Formula	System	Functional	Remark	Nuclear quadrupole coupling constant C_Q of ¹⁷O [MHz]
amorphous InGaZnO4	O atom (bonded to 2 In, 1 Ga and 1 Zn; to 2 In and 1 Zn without the defect; 3.97 Å from the defect) at interstitial H (charge -1; as H on metal; nearest metals Zn at 1.6 Å, In at 2.0 Å, Zn at 2.5 Å, Zn at 2.5 Å and Ga at 3.0 Å)	LAK on r2SCAN geometries	such values missed their lab check; a learned potential made the glass; usually not the lowest form at this charge; the sign means little, as η is near 1	-1.75